Calculated properties

## L12 PdCu3 (space group Pm-3m), (111) surface, 4.3 Å film
GGA-PBE results
density of states within about 0.2 eV of the Fermi level: 0.445 states/eV per atom

## yttrium monochloride (YCl) (space group R-3m), two-dimensional crystal, 3 monolayers
r2SCAN+rVV10 results
density of states within about 0.2 eV of the Fermi level: 1.797 states/eV per atom

## Heusler SnFe2Ti (110), 6.3-Å-thick slab
GGA-PBEsol results
remark: doubtful
density of states within about 0.2 eV of the Fermi level: 1.403 states/eV per atom

## Li-Ag-Sn compound Li2AgSn2 (space group I41/amd), (001) slab, 14.9-Å-thick slab
WC results
density of states within about 0.2 eV of the Fermi level: 0.436 states/eV per atom

## PtZrSe2Te2 (space group Pm), two-dimensional crystal, 2 monolayers
PBE+D3(BJ) results
density of states within about 0.2 eV of the Fermi level: 0.173 states/eV per atom

## ThSi2-type BaGe2 (space group I41/amd), (110) surface, 5.0 Å film
GGA-PBEsol results
density of states within about 0.2 eV of the Fermi level: 0.270 states/eV per atom

## titanium (Ti), thin film exposing the (001) face, roughly 12 Å in thickness, outermost Ti sites occupied by Fe
LDA results
density of states within about 0.2 eV of the Fermi level: 1.877 states/eV per atom
spin polarisation near the Fermi level: -49.79 %
largest spin moment on one atom: 2.226 μB

## Ti-W compound TiW (space group Cmmm), (100) slab, 6.3-Å-thick slab
GGA-PBEsol results
density of states within about 0.2 eV of the Fermi level: 1.746 states/eV per atom